According to r²SCAN+rVV10, Ba2ZrS4(001) [I4/mmm] covered by HfO2(001) [Pbca] has a work of separation of 1.00 J/m², a minimum distance across the interface d_min of 2.54 angstrom and a potential step due to the interface dipole of 3.05 eV.

At the r²SCAN+rVV10 level, Ga2O3(10-11) [R-3c] covered by ScTaO4(010) [P2/c] shows a work of separation of 1.63 J/m², a minimum distance across the interface d_min of 1.93 angstrom and a potential step due to the interface dipole of -0.86 eV.

According to r²SCAN+rVV10, HfPdSn(100) [F-43m] covered by LiCoO2(10-14) [R-3m] has a work of separation of 1.91 J/m², a minimum distance across the interface d_min of 2.02 angstrom and a potential step due to the interface dipole of -0.29 eV.

According to r²SCAN+rVV10, Cd(0001) on a sinoite-structured Si2N2O(110) substrate (remark: this method failed its lab check) has a work of separation of 0.89 J/m², a work of adhesion (capped at twice the metal surface energy) of 0.89 J/m² and a contact angle θ of 20 deg.

According to r²SCAN+rVV10, Cu(111) on Al-ended V2AlC(0001) (211 MAX structure) has a work of separation of 3.46 J/m², a work of adhesion (capped at twice the metal surface energy) of 3.46 J/m², a contact angle θ of 30 deg and an interfacial separation of 2.15 angstrom.

According to r²SCAN+rVV10, Ir(001) on SrO-ended SrTiO3(001) (cubic perovskite structure) (remark: the interface didn't stay intact; this method failed a lab check: a work of adhesion's change between two substrates) has a work of separation of 1.22 J/m², a work of adhesion (capped at twice the metal surface energy) of 1.22 J/m² and a contact angle θ of 131 deg.

At the r²SCAN+rVV10 level, ZrSi2(001) [Cmcm] covered by C(0001) [P6_3/mmc] shows a work of separation of 0.37 J/m², a minimum distance across the interface d_min of 3.38 angstrom and a work function difference (C minus ZrSi2) of -0.14 eV.

At the r²SCAN+rVV10 level, Co(0001) on a Ga2O3(0001) (corundum type) substrate (remark: this method failed a lab check: a work of adhesion's change between two substrates) shows a work of separation of 1.39 J/m², a work of adhesion (capped at twice the metal surface energy) of 1.39 J/m² and a contact angle θ of 117 deg.

At the r²SCAN+rVV10 level, NiAl(110) on a fluorite-structured PbF2(111) substrate (remark: this method failed its lab check) shows a work of separation of 0.78 J/m², a work of adhesion (capped at twice the metal surface energy) of 0.78 J/m² and a contact angle θ of 128 deg.

According to r²SCAN+rVV10, Pt(111) on a rock salt-structured LiF(110) substrate (remark: this method failed a lab check: a work of adhesion's change between two substrates) has a work of separation of 0.59 J/m², a work of adhesion (capped at twice the metal surface energy) of 0.59 J/m² and a contact angle θ of 136 deg.

At the r²SCAN+rVV10 level, R-3m Sr3P2O8(0001) on Fm-3m RbCl(100) shows a work of separation of 0.49 J/m², a minimum distance across the interface d_min of 2.91 angstrom and a potential step due to the interface dipole of -0.60 eV.

At the r²SCAN+rVV10 level, K3As(10-11) [P6_3/mmc] covered by TiAlN2(001) [P4/mmm] [rock salt (100)] (remark: this method failed a lab check: work of separation) shows a work of separation of 0.53 J/m².

According to r²SCAN+rVV10, Ge2Sb2Te5(0001) [P-3m1] covered by BN(0001) [P6_3/mmc] has a work of separation of 0.29 J/m², a minimum distance across the interface d_min of 3.66 angstrom and a potential step due to the interface dipole of -0.24 eV.

At the r²SCAN+rVV10 level, MgSc2S4(100) [Fd-3m] covered by SnO(001) [P4/nmm] shows a work of separation of 0.19 J/m², a minimum distance across the interface d_min of 2.95 angstrom and a potential step due to the interface dipole of -1.06 eV.

At the r²SCAN+rVV10 level, SiSe2(010) [Ibam] covered by CaSe(100) [Fm-3m] shows a work of separation of 0.36 J/m², a minimum distance across the interface d_min of 3.13 angstrom and a potential step due to the interface dipole of 0.31 eV.

According to r²SCAN+rVV10, R-3m MoB2(10-14) on Cmcm Y3Ge4(001) has a work of separation of 2.57 J/m², a minimum distance across the interface d_min of 2.11 angstrom and a work function difference (MoB2 minus Y3Ge4) of 0.94 eV.

According to r²SCAN+rVV10, HfZrO4(101) [P-1] [baddeleyite (-101)] covered by VFeSb(110) [F-43m] has a work of separation of 1.52 J/m², a minimum distance across the interface d_min of 1.83 angstrom and a potential step due to the interface dipole of 0.73 eV.

At the r²SCAN+rVV10 level, Pd(111) on a monoclinic tungsten trioxide-structured WO3(−101) substrate (remark: this method failed a lab check: a work of adhesion's change between two substrates) shows a work of separation of 0.55 J/m², a work of adhesion (capped at twice the metal surface energy) of 0.55 J/m² and a contact angle θ of 135 deg.

According to r²SCAN+rVV10, Pmmn CuTe(001) on Pbca HfO2(001) (remark: this method failed a lab check: work of separation) has a work of separation of 0.32 J/m².

According to r²SCAN+rVV10, Pbca PdS2(001) on I41/amd ScVO4(101) has a work of separation of 0.41 J/m², a minimum distance across the interface d_min of 2.75 angstrom and a potential step due to the interface dipole of -0.13 eV.

According to r²SCAN+rVV10, InP(110) [F-43m] covered by Nb6C5(11-1) [C2/m] (remark: this method failed a lab check: work of separation) has a work of separation of 2.23 J/m².

According to r²SCAN+rVV10, P63/mmc Cr2AlC(0001) on I4/mcm W5Si3(110) has a work of separation of 5.69 J/m², a minimum distance across the interface d_min of 2.49 angstrom and a work function difference (Cr2AlC minus W5Si3) of 0.07 eV.

At the r²SCAN+rVV10 level, Ta(110) on a TiAl-terminated antiperovskite-structured Ti3AlN(001) substrate shows a work of separation of 3.58 J/m², a work of adhesion (capped at twice the metal surface energy) of 3.58 J/m², a contact angle θ of 75 deg and an interfacial separation of 2.35 angstrom.

According to r²SCAN+rVV10, Cmcm ScGe2(010) on Pnma CaH2(011) (remark: this method failed a lab check: work of separation) has a work of separation of 1.16 J/m².

According to r²SCAN+rVV10, HfO2(100) [P4_2/nmc] covered by BN(110) [F-43m] has a work of separation of 2.49 J/m², a minimum distance across the interface d_min of 1.55 angstrom and a potential step due to the interface dipole of 2.55 eV.

At the r²SCAN+rVV10 level, CsPbBr3(110) [Pm-3m] covered by Y2O3(110) [Ia-3] shows a work of separation of 0.69 J/m², a minimum distance across the interface d_min of 2.24 angstrom and a potential step due to the interface dipole of -2.02 eV.

According to r²SCAN+rVV10, CaB2O4(101) [Pbcn] covered by AlSb(100) [F-43m] has a work of separation of 0.28 J/m², a minimum distance across the interface d_min of 2.11 angstrom and a potential step due to the interface dipole of 0.75 eV.

At the r²SCAN+rVV10 level, Cu(111) on a shcherbinaite-structured V2O5(001) substrate (remark: this method failed a lab check: a work of adhesion's change between two substrates) shows a work of separation of 1.08 J/m², a work of adhesion (capped at twice the metal surface energy) of 1.08 J/m² and a contact angle θ of 115 deg.

At the r²SCAN+rVV10 level, Sb2S3(101) [Pnma] covered by Co2Si(100) [Pnma] (remark: this method failed a lab check: work of separation) shows a work of separation of 2.57 J/m².

At the r²SCAN+rVV10 level, NbSb2(001) [C2/m] covered by LaPd3(110) [Pm-3m] shows a work of separation of 2.81 J/m², a minimum distance across the interface d_min of 2.46 angstrom and a work function difference (LaPd3 minus NbSb2) of 0.49 eV.

According to r²SCAN+rVV10, MoP(0001) [P-6m2] covered by NbIr3(111) [Pm-3m] has a work of separation of 5.56 J/m², a minimum distance across the interface d_min of 2.46 angstrom and a work function difference (NbIr3 minus MoP) of 1.07 eV.

According to r²SCAN+rVV10, BaBiO3(111) [C2/m] covered by PtGe2(110) [Pnnm] (remark: this method failed a lab check: work of separation) has a work of separation of 1.71 J/m².